Computed values

Formula  Space group  System  Theory  Remark  Fermi velocity averaged over the Fermi surface [×10⁵ m/s]
CaNi2P2  I4/mmm  r2SCAN-optimized geometry  PBEsol  -  5.35
YOsB2  Pnma  geometry optimized at the r²SCAN level, axis convention b < a < c  PBEsol  -  2.24
CsCl-type LaAg  -  r2SCAN-optimized geometry  PBEsol  the lattice has imaginary phonons at 295 K in one or more functionals  5.46
Ca2MgPt2  Immm  r2SCAN-relaxed structure, a < b < c  r²SCAN  -  7.54